Simulation summary

We ran r2SCAN+rVV10 on CuPt₃CrS₅ [No. 12] and found that its formation energy is -0.6 eV per atom.
When Co₃Ni₃Cu [No. 10] is calculated with r2SCAN, the density is 9.20 g/cm³, the energy above competing phases is 20 meV/atom, the cohesive energy is 4.58 eV/atom and the states at Fermi level is 0.59 per eV per atom.
When InSbTe3 [R3m] is calculated with r2SCAN+rVV10, the shear modulus is 11 GPa and the Young's modulus is 29 GPa.
We ran r2SCAN on Cu₂Al₂O₅ [No. 2] and found that its calculated least direct gap is 1.03 eV.
We ran r2SCAN on ZnGa2O2 [P-1] and found that its density is 5.49 g/cm³, its energy above competing phases is 34 meV/atom, its cohesive energy is 3.95 eV/atom and its states at Fermi level is 0.05 per eV per atom.
When LiTi₂O₄ [No. 74] is calculated with a test of r2SCAN+U's magnetic order (no splitting calculated) (remark: not an altermagnet), the mean altermagnetic splitting in HSE06 is 0.000 eV.
When MnAl₈B₁₈ [No. 166] is calculated with r2SCAN, the density is 3.39 g/cm³, the energy above competing phases is 26 meV/atom, the cohesive energy is 5.38 eV/atom and the states at Fermi level is 0.14 per eV per atom.
When Au2CSe [Amm2] is calculated with r2SCAN+rVV10, the volume is 21 Å³ per atom.
When La₂Fe₅Ir₁₂ [No. 166] is calculated with r2SCAN, the density is 15.83 g/cm³, the energy above competing phases is 92 meV/atom, the cohesive energy is 6.39 eV/atom and the states at Fermi level is 0.84 per eV per atom.
We ran r2SCAN on TiW₂Mn [No. 216] and found that its shear modulus is 95 GPa and its Young's modulus is 242 GPa.
When Ni₂MnO₄ [No. 74] is calculated with r2SCAN+U, the formation energy is -1.4 eV per atom.
When Ni2ScNbO6 [P-1] is calculated with r2SCAN+U, the largest atomic moment is 1.67 μB, the magnetisation is 0.00 T and the lead of parallel spins over the best other order is -85 meV per magnetic atom.
When lutetium monoxide [No. 164] is calculated with r2SCAN, the density is 9.17 g/cm³ and the cohesive energy is 6.69 eV/atom.
We ran r2SCAN on Cs₄(CN)I₃ [No. 8] and found that its energy above competing phases is 37 meV/atom.
When CoPd₇Se₈ [No. 81] (double counting: fixed, bands: pbesol, kelvin: 600) is calculated with PBEsol+DMFT at 600 K with a fixed double counting, the magnetic ions' share of the states at the poorer edge of the gap by DMFT, taken as 0 if there is no gap or a wide band sets it is 0.00 %.
We ran PBEsol+DMFT at 600 K on RuO2 [P42/mnm] (double counting: following, bands: pbesol, kelvin: 600) and found that its magnetic ions' share of the states at the poorer edge of the gap by DMFT, taken as 0 if there is no gap or a wide band sets it is 0.00 %.